DFT results

## ordered Si1.5Ge0.5C (space group Pmn21, no. 31), (100) surface plane, 6.2 Å thick film
DFT (r2SCAN) results
⟨d_NN⟩: 1.928 Å
vertical distance between the film's topmost and bottommost nuclei: 6.202 Å
shortest nearest-neighbor distance: 1.791 Å

## TaPt2Ni (space group F222)
hybrid DFT (HSE06) results
electronic DOS in a window of about ±0.4 eV centered on the Fermi energy: 0.285 states/eV per atom

## PbSb2O6-type CaSb2O6 (space group P-31m)
DFT-PBEsol results
electron effective mass m*: 0.39 mₑ

## YRhAu2 intermetallic (space group P4/mmm, no. 123), Hf(Y), site fraction 1/8
DFT (LDA) results
electronic DOS in a window of about ±0.4 eV centered on the Fermi energy: 0.242 states/eV per atom